Calculated properties

compound, system, method, remark, result
reaction Ir(CH2CHCH2)(CH2CCH2)* → Ir(CH2CHCH2)* + CH2CCH2* on Si-terminated IrSi(011) (axes b < a < c) precovered with 15.3 Si per nm², 1.57 nm² surface supercell, rev-vdW-DF2, this method puts whole depositions too far uphill; the surface itself rearranges; an adsorbed state may be short-lived; the layer is metastable, reaction energy with each species adsorbed separately -1.64 eV
elementary step C₆H₆* → CHCHCHCHCHCH* on the Ir(100) surface, -, rev-vdW-DF2, not checked against measurements, reaction energy with each species adsorbed separately 0.27 eV
"beta-Si₃N₄ (0001) surface, 6.0 NH₂/nm² + 6.0 NH/nm²", "reaction N-SiH2(NEt2)* + NH2 → N-SiH(NH2)(NEt2)* + H (ligand's substitution by a radical; following N-H* + SiH2(NEt2)2 → N-SiH2(NEt2)* + HNEt2; the grafted Si is bonded to one NH of the surface), surface cell area 1.50 nm²", HSE06-D3(BJ)//r²SCAN+rVV10, not checked against measurements, "overall reaction energy, from separated reactants to separated products -0.81 eV; ΔE_rxn from the separated reactants to the adsorbed products, prior to desorption -0.85 eV; desorption energy of the gas-phase product 0.04 eV"
the reaction SiH2I2* → SiH2I* + I* on Si-terminated MnP-type RhSi(011) (axes b < a < c) precovered with 8.2 I per nm², 1.58 nm² cell, rev-vdW-DF2, "not checked against measurements; the layer rearranges into a higher form than its reference, and a lower one may exist; an adsorbed state may be short-lived", reaction energy with each species adsorbed separately 1.57 eV
amorphous Y₂O₃ network, "reaction Y-O + NH3 → Y-NH2 + H-O of one molecule with one Y-O bond, one typical reaction site, bond length 2.21 Å, first shell of the attacked Y: 6 O, of the leaving O: 4 Y at 94°, 106° and 132° to the bond", r²SCAN on r²SCAN+rVV10 geometries, the same calculation in r2SCAN+rVV10 missed its lab check on reaction energies; a learned potential made the glass; other bonds change too; the search is unsure in glasses with a metal; the attacked bond doesn't fully break; includes a lasting rearrangement of the glass, energy of the product minus that of the free molecule plus the empty glass 1.73 eV
five-coordinate site of GaF₃(011̄2), "ligand transfer F* + AlCl3 → Cl* + AlFCl2, which hands Cl to a top Ga atom (originally bonded to 5 F), surface unit cell of 2.01 nm²", HSE06-D3(BJ)//r²SCAN+rVV10, not checked against measurements; the ligand ends on another atom, "ΔE_reaction, most strongly bound state found to noninteracting products 2.51 eV"
step HCOOH* → HCO* + OH* on the (321) surface of molybdenum precovered with 2.4 (Cp) per nm², 1.67 nm² surface supercell, optB88-vdW//rev-vdW-DF2, not checked against measurements; the layer rearranges into a lower form than its reference; the layer has a lower arrangement that the search missed, reaction energy with each species adsorbed separately -1.58 eV
amorphous SnO₂ network, "reaction Sn-O + NH3 → Sn-NH2 + H-O of one molecule with one Sn-O bond, a single 2.04 Å bond, picked for its low product energy, between the attacked Sn (bound to 6 O) and the leaving O (bound to 2 Sn, bond angle 141°)", r²SCAN+rVV10, this method missed its lab check on reaction energies; a learned potential made the glass; other bonds change too; the search is unsure in glasses with a metal, energy of the product minus that of the free molecule plus the empty glass -0.95 eV
clean AlAs(001)-c(4×4)β, "reaction PH2C(CH3)3(g) → PHC(CH3)3* + H* (dissociative adsorption) at the two atoms of one dimer (bare As and bare As), the dimer is the middle one of its block, 1.28 nm² cell", r²SCAN+rVV10, not checked against measurements; other bonds change too, ΔE from reactants at infinite separation to product 0.91 eV
bare TiO₂-terminated tetragonal SrTiO₃(001), "etch step SOCl2(g) → 2 Cl (each on 1 Ti) + SO (on 2 O and 1 Ti) (SOCl2 breaking its S-Cl bond), surface unit cell of 1.21 nm²", RPBE//r²SCAN+rVV10, not checked against measurements, reaction energy ΔEr from the isolated reactants to the product -1.95 eV
amorphous GeSe₂ network, "reaction Ge-Se + HF → Ge-F + H-Se of one molecule with one Ge-Se bond, for cleavage of one 2.56 Å bond selected for a low transition-state energy, where the attacked Ge has 2 Se neighbors and the departing Se has 2 Ge neighbors, with an Ge–Se–Ge angle of 111°", r²SCAN on r²SCAN+rVV10 geometries, the same calculation in r2SCAN+rVV10 missed its lab check on reaction energies; a learned potential made the glass, energy of the product minus that of the free molecule plus the empty glass -0.11 eV
the reaction AlCpCl* → Al(Cp)* + Cl* on Al/Cu-terminated η2-CuAl(001) (axes b < c < a), -, rev-vdW-DF2, this method puts whole depositions too far uphill, reaction energy with each species adsorbed separately 0.08 eV
the reaction Rh(EtCp)(cod)* → Rh(cod)* + (EtCp)* on Rh(100), "cod: 1,5-cyclooctadiene", rev-vdW-DF2, "this method puts whole depositions too far uphill; an adsorbed state has a lower form, perhaps behind a barrier", reaction energy with each species adsorbed separately -2.59 eV
the reaction SiFN(CH3)2* → SiN(CH3)2* + F* on Ni/Si-terminated NiSi(010) (axes b < a < c), -, r²SCAN+rVV10//rev-vdW-DF2, not checked against measurements, reaction energy with each species adsorbed separately 0.08 eV
surface reaction SiHI₃(a) → SiHI₂(a) + I(a) on the Si termination of HfSi(210) (unit cell axes b < c < a), -, optB88-vdW//rev-vdW-DF2, not checked against measurements; an adsorbate has partly split, reaction energy with each species adsorbed separately -0.96 eV
fluorinated α-Al₂O₃(0001) with 15.3 F/nm², "ligand transfer F* + SiCl(CH3)3 → Cl* + SiF(CH3)3, which hands Cl to a top Al atom (originally bonded to 3 O and 3 F), surface unit cell of 1.37 nm²", r²SCAN+rVV10, not checked against measurements; a surface atom is also pulled from its site, "ΔE_rxn (separated reactants → adsorbed products, before desorption) 1.50 eV"
amorphous La₂O₃ network, "reaction La-O + CH3OH → La-OCH3 + H-O of one molecule with one La-O bond, one La–O bond (2.37 Å, chosen for a low saddle-point energy), La under attack 5-fold coordinated by O, leaving O 4-fold by La at 103°, 112° and 139° to the bond", rev-vdW-DF2 on r²SCAN+rVV10 geometries, the same calculation in r2SCAN+rVV10 missed its lab check on reaction energies; a learned potential made the glass; other bonds change too; the search is unsure in glasses with a metal; the molecule falls apart with no barrier; the attacked bond doesn't fully break, energy of the product minus that of the free molecule plus the empty glass -0.56 eV
"bare tetragonal W2N(001), of the β-Mo2N type", "etch step NF3(g) → 2 F (each on 1 W) + NF (on 1 W) (NF3 breaking its N-F bond), 1.46 nm² cell", r²SCAN+rVV10, "not checked against measurements; the surface is metastable, as it has a lower form", reaction energy ΔEr from the isolated reactants to the product -8.71 eV
otherwise unpassivated GaAs(110) surface, "reaction C2H5* + H* → C2H6(g) (recombinative desorption) at two bonded surface atoms (Ga-C2H5 and As-H), surface cell area 1.35 nm²", RPBE//r²SCAN+rVV10, not checked against measurements, reaction energy ΔEr to the isolated products -0.77 eV; energy of reaction to the adsorbed products (desorption not included) -0.58 eV; desorption energy of the gas-phase product -0.19 eV
bare wurtzite ZnO(10-10), "reaction SiH3* → SiH2* + H* (further dissociation; following SiH3(NiPr2) → SiH3* + NiPr2*; the grafted Si is bonded to one O of the surface), 1.34 nm² cell", HSE06-D3(BJ)//r²SCAN+rVV10, not checked against measurements, energy of reaction -0.53 eV; reaction energy to the product at the most stable site found -0.79 eV
bare monoclinic WO₃(001), "reaction ZnEt2 → ZnEt* + Et* (dissociative adsorption), surface cell area 1.08 nm²", HSE06-D3(BJ)//r²SCAN+rVV10, "not checked against measurements; charge probably enters the slab's conduction band, so it's sensitive to the k-mesh and method; its electronic state is in doubt", "reaction energy at the most stable site found, from separated reactants to product -1.57 eV"
N₂H₄(ad) → 2 NH₂(ad) on Ru(0001) (CO precoverage: 9.8 nm⁻²), 1.02 nm² surface supercell, optB88-vdW//rev-vdW-DF2, not checked against measurements, reaction energy with each species adsorbed separately -1.10 eV
dissociation of SiH₂N(C(CH₃)(NCH₃))(CH₃)* into Me-amd* and SiH₂* on Co/Si-terminated CoSi₂(110), "Me-amd: N,N'-dimethylacetamidinate", optB88-vdW//rev-vdW-DF2, not checked against measurements, reaction energy with each species adsorbed separately -0.06 eV
RuAl(110) with 9.0 F per nm² on its terrace, "etch step *RuF3 + *F → RuF4(g) (the Ru is an adatom, and takes F from the terrace), 1.00 nm² cell", r²SCAN+rVV10, not checked against measurements; r2SCAN+rVV10's magnetism here may be an artefact; the initial surface has a lower form, energy change to the adsorbed product in its lowest-energy binding mode found 0.87 eV